Computed values

Compound & Space group & Method & Remark & Result \\
\hline
triclinic Cs$_{3}$Cu$_{4}$O$_{32}$PbS$_{8}$ & No. 1 & r2SCAN+U & - & energy relative to competing phases 56 meV atom⁻¹ \\
Ag2CdSiTe2Se2 & C2 & DFT-r2SCAN & with spin-orbit coupling & energy relative to competing phases 51 meV atom⁻¹ \\
triclinic lithium iron titanium oxide Li$_{5}$Fe$_{3}$Ti$_{2}$O$_{10}$ & No. 2 & r2SCAN+U & - & energy relative to competing phases 38 meV atom⁻¹ \\
monoclinic lutetium bismuth gallium oxide LuBi$_{24}$Ga$_{7}$O$_{48}$ & No. 8 & r2SCANh & with spin-orbit coupling & energy relative to competing phases 93 meV atom⁻¹ \\
rhombohedral intermetallic Ta$_{6}$Ni$_{7}$ & No. 166 & DFT-r2SCAN & with spin-orbit coupling & energy relative to competing phases 43 meV atom⁻¹ \\
tetragonal BaBr$_{2}$F$_{2}$Pb & No. 99 & DFT-HSE06 & with spin-orbit coupling & energy relative to competing phases 41 meV atom⁻¹ \\
tetragonal intermetallic Hf$_{3}$OsCu$_{2}$ & No. 123 & DFT-r2SCAN & - & energy relative to competing phases 49 meV atom⁻¹; Fermi-level density of states 0.60 per eV per atom \\
rhombohedral rubidium chromium fluoride RbCrF$_{6}$ & No. 148 & r2SCAN+U & - & energy relative to competing phases -54 meV atom⁻¹ \\
rhombohedral Bi$_{6}$O$_{8}$S & No. 148 & DFT-r2SCAN & with spin-orbit coupling & energy relative to competing phases 37 meV atom⁻¹ \\
orthorhombic scandium iridium arsenide ScIrAs & No. 62 & DFT-r2SCAN & with spin-orbit coupling & energy relative to competing phases 47 meV atom⁻¹ \\
triclinic Li$_{16}$NiS$_{32}$Tl$_{15}$Zn$_{16}$ & No. 1 & r2SCANh & with spin-orbit coupling & energy relative to competing phases 63 meV atom⁻¹ \\